Calculated properties

## Ge dangling bond back-bonded to three Ge atoms near the Al₂O₃/Ge(001) interface, 0.7 Å into the Ge from interface 1, the upper (001) face of Ge against Al2O3, total charge 0, reaction: Ge-H + H′2 → Ge-H′ + HH′
RPBE results
remark: one path at one site in one model; an end point may not be fully relaxed; not checked against measurements
product-state energy referenced to the isolated neutral passivated defect and gaseous H₂: 0.45 eV